With PBE+D3(BJ), we obtain for the point defect In_S⁰ in ordered In₀.₂₅Ga₀.₇₅Se₀.₇₅S₀.₂₅ [P3m1] (cell size N_atoms = 32) a mean outward shift of the defect site's first shell of neighbours of 0.044 Å and a largest shift of a host atom of 0.098 Å.
Calculations on the point defect V_Se⁰ (site 3 of 3) in TiSn₂S₃Se₃ [P3m1] (cell size N_atoms = 36) with PBE+D3(BJ) yield a mean outward shift of the defect site's first shell of neighbours of -0.036 Å and a largest shift of a host atom of 0.697 Å.
With GGA-PBE, we obtain for the point defect Ge_Mo⁰ in ordered W₀.₅Mo₀.₅Ge₀.₅Si₁.₅ [P4mm] (cell size N_atoms = 24) a mean outward shift of the defect site's first shell of neighbours of 0.064 Å and a largest shift of a host atom of 0.097 Å.
With GGA-PBEsol, we obtain for the point defect Lu_Ru⁰ (site 1 of 2) in lutetium ruthenium carbide LuRu₃C [Cmmm] (+2.4% biaxial epitaxial strain on (110) (ordered-phase indexing), 30-atom simulation cell) a mean outward shift of the defect site's first shell of neighbours of 0.163 Å and a largest shift of a host atom of 0.164 Å.
Calculations on the point defect V_Br⁰ in vacancy-ordered double perovskite Cs₂PtBr₆ [Fm-3m] (cell size N_atoms = 36) with r2SCAN meta-GGA yield a mean outward shift of the defect site's first shell of neighbours of 0.053 Å and a largest shift of a host atom of 0.195 Å.
Calculations on the point defect V_Ge⁰ (next to 1 Ge and 3 Si) in ordered Si₀.₃₇₅Ge₀.₆₂₅ [P-42m] (32-atom supercell at -1% (001) epitaxial strain) with GGA-PBE yield a mean outward shift of the defect site's first shell of neighbours of -0.363 Å and a largest shift of a host atom of 0.539 Å.
With PBE+D3(BJ), we obtain for the point defect Ti_Te⁰ in WTiS₂Te₂ [P-6m2] (cell size N_atoms = 24) a mean outward shift of the defect site's first shell of neighbours of -0.097 Å and a largest shift of a host atom of 0.237 Å.
Calculations on the point defect V_As⁰ (site 2 of 3) in ordered AlP₀.₂As₀.₆Sb₀.₂ [Imm2] (cell size N_atoms = 30) with GGA-PBE yield a mean outward shift of the defect site's first shell of neighbours of -0.249 Å and a largest shift of a host atom of 0.303 Å.
Calculations on the point defect Ga_As⁰ (site 6 of 8) in ordered Ga₀.₅Al₀.₅As [P3m1] (cell size N_atoms = 48) with r2SCAN meta-GGA yield a mean outward shift of the defect site's first shell of neighbours of 0.013 Å and a largest shift of a host atom of 0.115 Å.
Calculations on a neutral Sn vacancy in alpha-Sn [Fd-3m] (32-atom cell) with r2SCAN meta-GGA yield a mean outward shift of the defect site's first shell of neighbours of -0.539 Å and a largest shift of a host atom of 0.539 Å.
Calculations on a neutral Si-on-Pd antisite (site 2 of 3) in PtPd5Si3 [Amm2] (36-atom cell) with GGA-PBE yield a mean outward shift of the defect site's first shell of neighbours of 0.158 Å and a largest shift of a host atom of 0.392 Å.
Calculations on the point defect V_Ni⁰ (site 1 of 2) in Ni-Ga-Sn compound Ni₆GaSn [P-6m2] (cell size N_atoms = 24) with GGA-PBE yield a mean outward shift of the defect site's first shell of neighbours of -0.016 Å and a largest shift of a host atom of 0.101 Å.
Calculations on a neutral Si vacancy (site 2 of 2) in GeSi5N8 [I-4] (28-atom cell) with GGA-PBE yield a mean outward shift of the defect site's first shell of neighbours of 0.125 Å and a largest shift of a host atom of 0.203 Å.
With PBE+D3(BJ), we obtain for a neutral Se vacancy (site 3 of 3) in MoVSSe3 [P3m1] (24-atom cell) a mean outward shift of the defect site's first shell of neighbours of -0.044 Å and a largest shift of a host atom of 0.055 Å.
Calculations on the point defect V_Fe⁰ (next to 8 Ni and 4 Pt) in Fe-Pt-Ni compound Fe₂Pt₃Ni₃ [P-4m2] (32-atom supercell at -2% (001) epitaxial strain) with GGA-PBEsol yield a mean outward shift of the defect site's first shell of neighbours of -0.013 Å and a largest shift of a host atom of 0.042 Å.
With GGA-PBEsol, we obtain for the point defect V_O⁰ (6-fold site) in A-type Gd₂O₃ (cell size N_atoms = 30) a mean outward shift of the defect site's first shell of neighbours of 0.063 Å and a largest shift of a host atom of 0.064 Å.
Calculations on the point defect V_Si⁰ (site 4 of 5) in Sn₃Ge₄Si₅ [P3m1] (cell size N_atoms = 36) with GGA-PBEsol yield a mean outward shift of the defect site's first shell of neighbours of -0.172 Å and a largest shift of a host atom of 0.435 Å.
With r2SCAN+D3(BJ), we obtain for the point defect Se_Te⁰ (site 3 of 3) in ordered MoSSe₀.₂₅Te₀.₇₅ [Pm] (cell size N_atoms = 24) a mean outward shift of the defect site's first shell of neighbours of -0.043 Å and a largest shift of a host atom of 0.049 Å.
Calculations on the point defect V_Se⁰ in SnSSe [P2₁/m] (cell size N_atoms = 24) with PBE+D3(BJ) yield a mean outward shift of the defect site's first shell of neighbours of 0.090 Å and a largest shift of a host atom of 0.474 Å.
With GGA-PBE, we obtain for the point defect Zn_Mg⁰ in magnesium zinc oxide MgZn₂O₃ [Cmc2₁] (cell size N_atoms = 24) a mean outward shift of the defect site's first shell of neighbours of 0.017 Å and a largest shift of a host atom of 0.028 Å.
Calculations on the point defect V_Sc⁰ (site 2 of 3) in ordered Sc₀.₅In₀.₅N [Pm] (cell size N_atoms = 24) with r2SCAN meta-GGA yield a mean outward shift of the defect site's first shell of neighbours of 0.144 Å and a largest shift of a host atom of 0.189 Å.
With r2SCAN meta-GGA, we obtain for the point defect V_Ga⁰ in Li-Ga compound LiGa [Fd-3m] (cell size N_atoms = 32) a mean outward shift of the defect site's first shell of neighbours of -0.307 Å and a largest shift of a host atom of 0.603 Å.
With PBE+D3(BJ), we obtain for the point defect V_S⁰ (site 2 of 2) in 4H-SnS₂ [P6₃mc] (cell size N_atoms = 24) a mean outward shift of the defect site's first shell of neighbours of 0.003 Å and a largest shift of a host atom of 0.719 Å.
Calculations on the point defect V_Hf⁰ (site 2 of 2) in Hf₃CN₂ [C2/m] (cell size N_atoms = 30) with r2SCAN meta-GGA yield a mean outward shift of the defect site's first shell of neighbours of 0.113 Å and a largest shift of a host atom of 0.138 Å.